{"formula": "RhSn4S8", "sg": "R-3m", "xc": "r²SCAN", "shear modulus [GPa]": 35.5, "Young's modulus [GPa]": 88.1, "Poisson ratio": 0.24, "density [g/cm³]": 4.79, "hydrostatic bulk modulus [GPa]": 56.4, "universal anisotropy index": 0.03}
{"formula": "Ni₂O₁₂S₃", "sg": "R-3", "xc": "HSE", "computed band gap [eV]": 1.03}